First-principles data

rev-vdW-DF2 predicts that the reaction Ti(N(CH3)2)Cl* → TiCl* + N(CH3)2* on Si/Ti-terminated C54-TiSi2(131) (axes a < b < c) (remark: the saddle has no imaginary mode on a rigid slab) has a titanium-nitrogen distance in the activated complex (bond being broken) of 3.32 Å, a Bader charge on the adsorbate in the transition state (net) of 0.22 e and a ZPE correction to E_a,fwd of -0.02 eV.